Simulation summary

crystal & space group & case & method & remark & result & experiment \\
\hline
NbTiN2Br2 & P-6m2 & - & PET-OMat-S (machine-learned potential) & doubtful: it relaxed to a cell whose proportions differ from the given one's by over 8%; without LO-TO splitting & maximum zone-center phonon frequency (no LO-TO splitting) 784 cm-1 & - \\
Sn$_{4}$C$_{3}$Ge & P3m1 & - & r²SCAN+rVV10+SOC & - & electronic DOS in a window of about ±0.2 eV centered on the Fermi energy 0.227 states/eV per atom & - \\
HfWTi$_{2}$O$_{8}$ & Cmmm & under uniaxial strain of -3% in the [100] direction & r2SCAN & - & calculated band gap 0.00 eV & - \\
Al$_{4}$PSb$_{3}$ & Pmm2 & +2% biaxial strain in (001), no Poisson relaxation & PBEsol & without LO-TO splitting & maximum zone-center phonon frequency (no LO-TO splitting) 374 cm-1 & - \\
TaNbP$_{2}$ & Imm2 & under uniaxial strain of -1% in the [100] direction & PBEsol & doubtful: the k-mesh, or the interpolation on it, may be too coarse & wavenumber of the lowest-lying optical phonon at the Brillouin zone centre (negative if imaginary) 162.4 cm-1 & - \\
thallium bismuth diselenide & R$\bar{3}$m & - & PBEsol & - & cell volume per atom 28.6 Å³/atom & - \\
InAl$_{2}$ & I4/mmm & - & PET-OMAD-S (machine-learned potential) & - & G$_{Hill}$ 10.87 GPa; isotropic Young's modulus in the Voigt–Reuss–Hill (VRH) scheme 30.66 GPa; elastic constant C$_{11}$ 87.33 GPa; elastic constant C$_{12}$ 42.65 GPa; elastic constant C$_{13}$ 47.49 GPa; elastic constant C$_{33}$ 65.70 GPa & - \\
Pb2FeNbO6 & P4/mmm & +1.6% biaxial strain in the (001) plane, other dimensions held & SCAN & - & electronic DOS in a window of about ±0.2 eV centered on the Fermi energy 0.098 states/eV per atom; spin polarisation near the Fermi level -59.62 %; largest local spin magnetic moment μ$_{spin}$ 4.130 μB & unstrained PbFe0.5Nb0.5O3 (alloy, rhombohedral perovskite, R3): ordered moment = 2.55 μB (polycrystal, for Fe, 4.2 K, neutron diffraction) \\